Calculations on chalcopyrite CdSiAs₂ (+1% biaxial strain parallel to (100)) with mBEEF yield an energy relative to the unstrained cell of 1.287 meV/atom and a mean in-plane stress, positive in tension of 1.000 GPa.
With GFN1-xTB (tight binding), we obtain for alpha-W (+0.75% uniaxial deformation along [110]) an energy relative to the unstrained cell of 1.151 meV/atom and a uniaxial stress, positive in tension of 2.717 GPa.
Calculations on CuIn₂AsSe₂ (I4̄m2, No. 119) (+3% biaxial strain parallel to (001), zero out-of-plane strain) with r²SCAN yield an energy relative to the unstrained cell of 17.79 meV/atom and a mean in-plane stress, positive in tension of 3.425 GPa.
Calculations on Sr₂RuH₆ (Fm3̄m, No. 225) (+1% biaxial strain parallel to (001)) with PET-MAD-S 1.6+D3(BJ) (machine-learned potential) yield an energy relative to the unstrained cell of 0.947 meV/atom and a mean in-plane stress, positive in tension of 1.263 GPa.
Calculations on InAl₂GaBAs₅ (Cm, No. 8) (+3% biaxial strain parallel to (001)) with r²SCAN yield an energy relative to the unstrained cell of 15.77 meV/atom and a mean in-plane stress, positive in tension of 3.724 GPa.
Calculations on Zn₄SSe₃ (Cm, No. 8) (-0.5% biaxial strain parallel to (001)) with PET-OMAD-S (machine-learned potential) yield an energy relative to the unstrained cell of 0.323 meV/atom and a mean in-plane stress, positive in tension of -0.490 GPa.
With r²SCAN, we obtain for BeZn₄SeTe₄ (Imm2, No. 44) (+0.75% biaxial strain parallel to (001)) an energy relative to the unstrained cell of 0.696 meV/atom and a mean in-plane stress, positive in tension of 0.562 GPa.
With PBEsol, we obtain for MgZn₃S₂Te₂ (C2, No. 5) (+0.8% uniaxial deformation along [100]) an energy relative to the unstrained cell of 0.257 meV/atom and a uniaxial stress, positive in tension of 0.428 GPa.
With PBEsol, we obtain for HgMg3Se3Te (P3m1) (-2.4% biaxial strain in the (11-20) plane) an energy relative to the unstrained cell of 5.205 meV/atom and a mean in-plane stress, positive in tension of -1.150 GPa.
With LDA, we obtain for galena (PbS) (Fm3̄m, No. 225) (+1.5% [110]/[001] shear strain) an energy relative to the unstrained cell of 0.197 meV/atom and a shear stress of 0.223 GPa.
With SevenNet-0 (machine-learned potential), we obtain for Ta3Pd2 (I4/mmm) (-2% biaxial strain in the (001) plane) an energy relative to the unstrained cell of 5.137 meV/atom and a mean in-plane stress, positive in tension of -2.401 GPa.
Calculations on YAgSe₂ (C2/m, No. 12) (+1% biaxial strain parallel to (010)) with PBEsol yield an energy relative to the unstrained cell of 1.226 meV/atom and a mean in-plane stress, positive in tension of 0.783 GPa.
Calculations on Zr₃SSe₅ (P3m1, No. 156) (-1% biaxial strain parallel to (0001)) with LDA yield an energy relative to the unstrained cell of 1.689 meV/atom and a mean in-plane stress, positive in tension of -1.116 GPa.
Calculations on Mg₂Zn₃STe₄ (R3m, No. 160) (+0.5% biaxial strain parallel to (112̄0)) with r²SCAN yield an energy relative to the unstrained cell of 0.404 meV/atom and a mean in-plane stress, positive in tension of 0.454 GPa.
With PBEsol+D3(BJ), we obtain for stannite CuZn₂InS₄ (+2.4% uniaxial deformation along [110]) an energy relative to the unstrained cell of 2.562 meV/atom and a uniaxial stress, positive in tension of 1.768 GPa.
With r²SCAN+rVV10, we obtain for PtNiCuAl₃ (P3m1, No. 156) (-2.4% uniaxial deformation along [11̄00]) (remark: doubtful) an energy relative to the unstrained cell of 3.885 meV/atom.
With LDA, we obtain for In3GaTe2Se2 (R3m) (+0.75% shear strain between [1-100] and [11-20]) an energy relative to the unstrained cell of 0.121 meV/atom and a shear stress of 0.172 GPa.
Calculations on ZrSn₂S₅Se (P3m1, No. 156) (+1.6% biaxial strain parallel to (0001)) with r²SCAN+D3(BJ) yield an energy relative to the unstrained cell of 5.754 meV/atom and a mean in-plane stress, positive in tension of 2.396 GPa.
Calculations on LiVCoAl (F4̄3m, No. 216) (+2.4% biaxial strain parallel to (001)) with r²SCAN yield an energy relative to the unstrained cell of 11.63 meV/atom and a mean in-plane stress, positive in tension of 6.428 GPa.
With r²SCAN+D3(BJ), we obtain for Ca₃Sb₂S₄Te₂ (R3̄m, No. 166) (-1.5% biaxial strain parallel to (0001)) an energy relative to the unstrained cell of 3.873 meV/atom and a mean in-plane stress, positive in tension of -1.612 GPa.
With N12, we obtain for MgCdZn₂O₄ (Cmmm, No. 65) (+2.25% [010]/[001] shear strain) an energy relative to the unstrained cell of 0.632 meV/atom and a shear stress of 1.018 GPa.
Calculations on Sc₅Co₄Ni (P4/mmm, No. 123) (ε = +2.4% along [100], all other strain components zero) with HISS (remark: doubtful) yield an energy relative to the unstrained cell of 4.966 meV/atom and a uniaxial stress, positive in tension of 3.825 GPa.
Calculations on Mg₂Zn₂S₃Se (P3m1, No. 156) (+1% uniaxial deformation along [112̄0]) with r²SCAN yield an energy relative to the unstrained cell of 0.472 meV/atom and a uniaxial stress, positive in tension of 0.685 GPa.
Calculations on Li₂GeSe₃ (Imm2, No. 44) (+2% biaxial strain parallel to (001)) with PBEsol+D3 yield an energy relative to the unstrained cell of 2.617 meV/atom and a mean in-plane stress, positive in tension of 0.825 GPa.
With PBEsol, we obtain for RaS2 (C2/c) (+1.6% biaxial strain in the (001) plane, other dimensions held) an energy relative to the unstrained cell of 3.561 meV/atom and a mean in-plane stress, positive in tension of 1.139 GPa.
With PET-OMat-S (machine-learned potential), we obtain for AgP2 (P21/c) (-1% biaxial strain in the (100) plane) an energy relative to the unstrained cell of 1.355 meV/atom and a mean in-plane stress, positive in tension of -1.193 GPa.
With PBEsol, we obtain for Pb₅SnTe₆ (C2/m, No. 12) (+1.5% biaxial strain parallel to (100)) an energy relative to the unstrained cell of 2.851 meV/atom and a mean in-plane stress, positive in tension of 0.909 GPa.
With r²SCAN+rVV10, we obtain for SrPdH₄ (Immm, No. 71) (+1.5% [001]/[100] shear strain) an energy relative to the unstrained cell of 0.096 meV/atom and a shear stress of 0.170 GPa.
With PBEsol, we obtain for CdSiBi₂ (I4̄2d, No. 122) (-1% uniaxial deformation along [100]) an energy relative to the unstrained cell of 0.317 meV/atom and a uniaxial stress, positive in tension of -0.304 GPa.
Calculations on GaAl₂P₃ (Imm2, No. 44) (+2% uniaxial deformation along [100]) with r²SCAN yield an energy relative to the unstrained cell of 3.471 meV/atom and a uniaxial stress, positive in tension of 2.730 GPa.
Calculations on zinc-blende CdSe (-3% uniaxial deformation along [111]) with Stillinger-Weber (force field) yield an energy relative to the unstrained cell of 6.931 meV/atom and a uniaxial stress, positive in tension of -2.651 GPa.
With rev-vdW-DF2, we obtain for WMoS4 (P-6m2) (+4.5% biaxial strain in the (0001) plane, other dimensions held) an energy relative to the unstrained cell of 59.16 meV/atom and a mean in-plane stress, positive in tension of 10.74 GPa.